Computed values

With r2SCAN+rVV10, we obtain for Cr substituting for Mn in Ca3Mn2O7 (Cmc21) (1 in 8) (remark: not the ground state) a substitution energy of -0.10 eV.

Calculations on a Cd_Ga center (site 1 of 4) in Ga₆P₅Sb (Cm) (site fraction 1/18) with TM (remark: doubtful: it includes the strain energy of another functional's geometry) yield a substitution energy of 1.22 eV.

Calculations on a Zn_Mg center in Pt₂Mg (I4₁/amd) (site fraction 1/8) with r²SCAN yield a substitution energy of 0.83 eV.

Calculations on Si substituting for Sn in SnGeS2Se2 (P21/m) (1 in 4) with r2SCAN+rVV10 yield a substitution energy of 0.10 eV.

Calculations on Cd substituting for Zn (site 1 of 2) in ZnAs2 (P21/c) (1 in 16) with PBEsol yield a substitution energy of 0.49 eV.

Calculations on a Se_Zn center (site 1 of 8) in ZnS (P3m1) (site fraction 1/24) with LDA (remark: doubtful: it includes the strain energy of another functional's geometry) yield a substitution energy of 3.62 eV.

Calculations on a C_B center in AuNi₃YB (P3̄1m) (site fraction 1/6) with SCAN+rVV10 (remark: doubtful: it includes the strain energy of another functional's geometry) yield a substitution energy of 1.13 eV.

With r2SCAN+D3(BJ), we obtain for a Ge_In center (site 3 of 3) in GaIn₃Se₄ (Cm) (site fraction 1/12) a substitution energy of 1.64 eV.

Calculations on S substituting for Br in Tl5Te2Br (I4/mcm) (1 in 4) with r²SCAN yield a substitution energy of 1.55 eV.

Calculations on a Hf_Cu center in wurtz-stannite Cu₂MgSiS₄ (site fraction 1/8) with optB86b-vdW (remark: doubtful: it includes the strain energy of another functional's geometry) yield a substitution energy of 1.39 eV.

Calculations on a W_Cr center in FeCrAs (P6̄2m) (site fraction 1/9) with HSE06 (remark: not the ground state; doubtful: it includes the strain energy of another functional's geometry) yield a substitution energy of 0.29 eV.

With PBEsol, we obtain for a Zn_Ga center (14-fold site) in Ga₃RuSc (Pm3̄m) (site fraction 1/18) (remark: doubtful) a substitution energy of 0.26 eV.

With HSE06, we obtain for a Mg_Cd center (next to 4 S) in Zn₃CdS₃Se (P3m1) (site fraction 1/8) (remark: doubtful: it includes the strain energy of another functional's geometry) a substitution energy of -1.67 eV.

Calculations on a Ge_Sb center in AgKCsSb (P2₁/m) (site fraction 1/8) with HSE06 yield a substitution energy of 1.92 eV.

Calculations on a Sn_Bi center in Cs₂Sr₂AsBi (P4mm) (site fraction 1/4) with r2SCAN+D3(BJ) yield a substitution energy of 1.76 eV.

With MACE-MPA-0 (machine-learned potential), we obtain for an Au_Co center in Al₅CoSc (P4/mmm) (site fraction 1/4) a substitution energy of 0.90 eV.

Calculations on an As_P center in ZnPd₅P (P4/mmm) (site fraction 1/4) with AM05 (remark: doubtful: it includes the strain energy of another functional's geometry) yield a substitution energy of 0.79 eV.

Calculations on a Lu_Ti center in rock salt TiC (Fm3̄m) (site fraction 1/16) with optB86b-vdW (remark: doubtful: it includes the strain energy of another functional's geometry) yield a substitution energy of 2.06 eV.

With HSE06, we obtain for a Na_Mg center in wolframite-type WMgO₄ (P2/c) (site fraction 1/4) (remark: doubtful: it includes the strain energy of another functional's geometry) a substitution energy of 4.84 eV.

With HSE06, we obtain for an Ag_Nb center (site 2 of 2) in monoclinic Nb₆C₅ (site fraction 1/18) a substitution energy of 5.04 eV.

With r²SCAN, we obtain for Si substituting for As in Sc3AsS2 (P-3m1) (1 in 4) a substitution energy of 1.65 eV.

With PBEsol, we obtain for a Cu_Mg center in akermanite MgCa₂Si₂O₇ (site fraction 1/4) a substitution energy of 4.98 eV.

With PET-OMAD-S (machine-learned potential), we obtain for a N_C center (next to 4 Si) in Ge₃Si₁₁C₂ (P1) (site fraction 1/4) a substitution energy of -1.20 eV.

Calculations on a Pb_Si center in Zr₂Si (I4/mcm) (site fraction 1/8) with vdW-DF3-opt2 (remark: doubtful: it includes the strain energy of another functional's geometry) yield a substitution energy of 2.28 eV.